Computed values

At the DFT-r2SCAN level, O on C's site at the perfect screw dislocation in SiC (F-43m) (Burgers vector 1/2⟨110⟩, line along ⟨110⟩, core structure: glide set, reconstructed with a double period, one defect per 12.3 Å of line) shows a nearest-neighbor distance of O at the dislocation core, charge state +2 of 1.75 Å, a Löwdin charge on O at the dislocation core in charge state +2 of -0.72 e, a lowest-energy site to core center distance (q = +2) of 0.6 Å and an excess Voronoi volume of its most stable site in the clean dislocation core, for charge state +2 of -5.6 %.